DFT results

Q: What does PBEsol give for C2Nb3Zr in Cm?
A: The average distance from the Zr site to its 3 nearest neighbors is 2.276 Å.